Simulation summary

Task: estimate the HSE06 on r²SCAN geometries result for an In atom (bonded to 6 O at 2.10 to 2.45 Å) in melt-quenched amorphous InGaZnO4 (quench rate 270 K/ps) (defect-free, quenched sample 6) (remark: such values missed their lab check, which had only other elements; a learned potential made the glass).
Answer: ¹¹⁵In nuclear quadrupole coupling constant (C_Q) -253 MHz